{"formula": "SrSbAsO₆", "sg": "P312, no. 149", "xc": "SevenNet-l3i5 (machine-learned potential)", "Voigt–Reuss–Hill shear modulus [GPa]": 48.22, "VRH Young's modulus [GPa]": 124.1, "elastic stiffness constant C11 [GPa]": 223.7, "elastic stiffness constant C12 [GPa]": 96.57, "elastic stiffness constant C13 [GPa]": 46.75, "elastic stiffness constant C33 [GPa]": 113.8}
{"formula": "Cu₃Ir₄", "sg": "I4/mmm, no. 139", "xc": "PBEsol", "density of states within about 0.2 eV of the Fermi energy [states/eV per atom]": 0.826}